Calculated properties

Q: What does r2SCAN+rVV10 give for P63/mmc TaS2(0001) on P42/mnm RuO2(101)?
A: The work of separation (WoS) is 0.423 J/m^2, the shortest interfacial contact distance is 2.63 Å and the contact potential difference Φ(TaS2) − Φ(RuO2) is 0.787 eV.

Task: estimate the r2SCAN+rVV10 with HSE06 band edges result for I-42d CuGaTe2(110) on Pn-3m Cu2O(110).
Answer: VBO (CuGaTe2 − Cu2O) 0.660 eV and CBO (CuGaTe2 − Cu2O) -0.0923 eV

Q: What does r2SCAN with HSE06 band edges give for Dy on SiGe(001) (remark: 4f levels left out)?
A: The electron barrier height is 0.299 eV and the hole barrier height is 0.736 eV.

Q: What does r2SCAN+rVV10 with HSE06 band edges give for Ir(001)/LiCl(110)?
A: The electron barrier height is 4.07 eV.

Q: What does r2SCAN+rVV10 give for Au(100) on top of CuNbO3(110)?
A: The shortest interfacial contact distance is 2.55 Å and the interfacial dipole is 0.169 eV.

Q: What does r2SCAN+rVV10 give for SrGa4(101) on top of Sr2SnS4(100)?
A: The shortest interfacial contact distance is 2.43 Å and the interfacial dipole is -0.358 eV.

Q: What does r2SCAN+rVV10 give for Hf5N4 (#87) (partner: Zn(0001), face: (0 0 1))?
A: The r2SCAN+rVV10 work of adhesion Wad with Zn(0001) is 1.83 J/m^2, the r2SCAN+rVV10 wetting ratio with Zn(0001) is 1.54 and the γ_int with Zn(0001) (r²SCAN+rVV10) is 0.68 J/m^2.

Q: What does r2SCAN+rVV10 with HSE06 band edges give for NiSi(001) deposited on rhombohedral Al2O3(01-12) (remark: this method failed a lab check: a barrier's change between two metals on one substrate)?
A: The electron barrier height is 3.81 eV and the hole barrier height is 4.39 eV.

Q: What does r2SCAN+rVV10 with HSE06 band edges give for Cu(100) deposited on BaTe3(001) (remark: this method failed a lab check: a barrier's change between two metals on one substrate)?
A: The electron barrier height is 0.353 eV and the hole barrier height is 1.03 eV.

Task: estimate the DFT-r2SCAN result for the (10-2) surface of LiBaAlF6 (P21/c).
Answer: surface formation energy 0.6 J/m^2

Q: What does r2SCAN+rVV10 with HSE06 band edges give for ScPt(110) deposited on CdSnP2(110) (remark: this method failed a lab check: a barrier's change between two metals on one substrate)?
A: The electron barrier height is 0.0196 eV and the hole barrier height is 1.18 eV.

Task: estimate the r2SCAN+rVV10 result for K(100) on top of KYS2(10-14) (remark: this method failed a lab check: work of separation).
Answer: work of separation (WoS) 0.240 J/m^2